DFT results

Q: What does PBEsol give for Zn3PtSn8 (Pm-3m) (remark: doubtful)?
A: The density of states within about 0.4 eV of the Fermi level is 0.495 states/eV per atom.

Task: estimate the LDA result for Zr2TiCo6Sn3 (Immm).
Answer: density of states within about 0.4 eV of the Fermi level 0.794 states/eV per atom, spin polarisation near the Fermi level -17.28 % and largest spin moment on one atom 0.793 μB

Task: estimate the r²SCAN result for Sr2Zn3CdGe2Si2 (C2).
Answer: density of states within about 0.4 eV of the Fermi level 0.188 states/eV per atom and highest zone-centre vibration of the computed cell 338.6 cm⁻¹

Q: What does r²SCAN give for Heusler NbRu2Ga?
A: The density of states within about 0.4 eV of the Fermi level is 0.090 states/eV per atom.

Q: What does PBEsol give for GeSn2 (P3m1)?
A: The density of states within about 0.4 eV of the Fermi level is 0.155 states/eV per atom.

Q: What does rVV10 give for ordered Zr0.5Ti0.5SeS (P2/m)?
A: The density of states within about 0.4 eV of the Fermi level is 0.236 states/eV per atom and the highest zone-centre vibration of the computed cell is 314.8 cm⁻¹.

Task: estimate the r²SCAN+D3(BJ) result for CdNSe2S (P-1).
Answer: density of states within about 0.4 eV of the Fermi level 0.183 states/eV per atom, highest zone-centre vibration of the computed cell 779.7 cm⁻¹ and energy of mixing from CdNSe3 and CdNS3 in the R-3 structure -5.113 meV/atom

Task: estimate the rSCAN result for RuRh3 (Pm-3m).
Answer: density of states within about 0.4 eV of the Fermi level 1.234 states/eV per atom